Calculated properties

Calculations on Co₂PdFe (P2₁/m, #11) (-1.5% biaxial strain in the (001) plane) with DFT-PBEsol yield a mean density of states in a window of roughly ±0.2 eV centred on E_F of 1.062 states/eV per atom, a spin polarization near the Fermi level of -70.12 %, a highest spin moment of any atom of 2.571 μB, a strain energy of 2.451 meV/atom and an average in-plane stress (σ_xx + σ_yy)/2 (tensile > 0) of -2.527 GPa.
Calculations on Ga2NP (P3m1) (-3.6% biaxial strain in the (0001) plane) with rSCAN yield a mean density of states in a window of roughly ±0.2 eV centred on E_F of 0.081 states/eV per atom.
Calculations on Ba₂RuSnO₆ (P4/mmm, #123) (-0.5% biaxial strain in the (001) plane) with DFT-PBEsol yield a mean density of states in a window of roughly ±0.2 eV centred on E_F of 0.419 states/eV per atom, a strain energy of 0.742 meV/atom and an average in-plane stress (σ_xx + σ_yy)/2 (tensile > 0) of -1.865 GPa.
Calculations on SnSe2 (P42/nmc) (on the lattice of ZrSe2) with DFT-PBE yield a mean density of states in a window of roughly ±0.2 eV centred on E_F of 0.443 states/eV per atom.
Calculations on AgSe (F-43m) with DFT-r2SCAN yield a mean density of states in a window of roughly ±0.2 eV centred on E_F of 0.924 states/eV per atom and a mean Fermi speed of 4.900 10⁵ m/s.
With DFT-PBEsol, we obtain for CePrH4 (R-3m) a mean density of states in a window of roughly ±0.2 eV centred on E_F of 2.682 states/eV per atom, a spin polarization near the Fermi level of 83.73 % and a highest spin moment of any atom of 1.998 μB.
With DFT (LDA), we obtain for ZrNb₂CN₂ (Immm, #71) (on the lattice of TaNb2CN2) a mean density of states in a window of roughly ±0.2 eV centred on E_F of 0.380 states/eV per atom.
With DFT-r2SCAN, we obtain for ordered SnSe₀.₅Te₀.₅ (P4mm, #99) a mean density of states in a window of roughly ±0.2 eV centred on E_F of 0.395 states/eV per atom and a mean Fermi speed of 6.294 10⁵ m/s.
With DFT (LDA), we obtain for GePbCSn (P-4m2) (remark: doubtful) a mean density of states in a window of roughly ±0.2 eV centred on E_F of 0.211 states/eV per atom.
With PBE+D3(BJ), we obtain for LiSnTeSe (R3m) (on the lattice of AgSnTeSe) a mean density of states in a window of roughly ±0.2 eV centred on E_F of 0.348 states/eV per atom and a mean Fermi speed of 5.884 10⁵ m/s.
With SCAN, we obtain for Mn2FeCuSb2 (R3m) a mean density of states in a window of roughly ±0.2 eV centred on E_F of 0.574 states/eV per atom, a spin polarization near the Fermi level of -16.93 % and a highest spin moment of any atom of 4.004 μB.
Calculations on HfMoN2 (Imm2) with DFT-r2SCAN yield a mean density of states in a window of roughly ±0.2 eV centred on E_F of 0.350 states/eV per atom.
With SCAN, we obtain for KCu₂Se₂ (I4/mmm, #139) a mean density of states in a window of roughly ±0.2 eV centred on E_F of 0.501 states/eV per atom.
Calculations on Fe2Ni (Fm-3m) with revPBE yield a mean density of states in a window of roughly ±0.2 eV centred on E_F of 1.157 states/eV per atom, a mean Fermi speed of 2.511 10⁵ m/s, a spin polarization near the Fermi level of -78.07 % and a highest spin moment of any atom of 2.892 μB.
With DFT-PBEsol, we obtain for La₂VMoN₄ (P6̄m2, #187) a mean density of states in a window of roughly ±0.2 eV centred on E_F of 0.362 states/eV per atom.
With TPSS, we obtain for hcp Fe (P63/mmc) a mean density of states in a window of roughly ±0.2 eV centred on E_F of 1.138 states/eV per atom and a mean Fermi speed of 3.914 10⁵ m/s.